| Formula | Space group | Functional | Remark | Result | experimental value |
|---|---|---|---|---|---|
| SnMgNa2 | No. 194 | r²SCAN | - | ΔEf -0.28 eV/atom | - |
| Cu3Sr2O5 | No. 71 | r²SCAN | - | smallest eigenvalue of the plasma frequency tensor 0.26 eV; planar-surface αs 61 %; −ε1/ε2 at 633 nm 0.00; reflectivity R(λ = 633 nm) 37 %; luminous transmittance in daylight (10 nm film) 91 % | - |
| CsCd4Sb2I3 | P-4m2 | r2SCAN+rVV10 | or more | mh* along the heaviest direction 50 m_e | - |
| tricopper phosphide | No. 194 | r²SCAN | - | ΔEf -0.01 eV/atom | Cu3P (P63cm): formation enthalpy -151.5 kJ/mol, or -0.3925 eV/atom (298 K) |
| TaIn2HgSe2 | No. 187 | r2SCAN+rVV10, from the optical spectrum | - | Drude plasma frequency 4.51 eV | - |
| BeLiBr3 | No. 12 | r2SCAN+rVV10 | - | density ρ 3.77 g/cm3; decomposition energy (negative if stable) 34 meV atom⁻¹; atomization energy per atom 3.34 eV/atom | - |
| LiPS4 | No. 12 | r²SCAN | - | ΔEf -0.55 eV/atom | - |
| Ga2SbSeBr | No. 36 | HSE06+D3 | - | ΔEf -0.50 eV/atom | - |